r2SCAN+rVV10 gives RbSbBrF3 (P-1) a shear modulus μ of 11 GPa and an elastic modulus of 27 GPa.

DFT-r2SCAN predicts that Al4Ti8CN3 (P-3m1, no. 164) has a shear modulus μ of 128 GPa and an elastic modulus of 304 GPa.

DFT-r2SCAN gives NbCoO4 (C2/m, no. 12) a shear modulus μ of 81 GPa and an elastic modulus of 212 GPa.

r2SCAN+rVV10 gives Y5SbSe4 (Immm) a shear modulus μ of 39 GPa and an elastic modulus of 102 GPa.